{"compound": "low-density amorphous InGaZnO₄ (5.24 g/cm³)", "system": "O atom (bonded to 1 In, 1 Ga and 2 Zn at 1.98 to 2.27 Å), melt-quench model no. 1, without defects", "method": "HSE06 on r2SCAN geometries", "remark": "such values missed their lab check; a learned potential made the glass", "quadrupole coupling C_Q of ¹⁷O [MHz]": -4.50}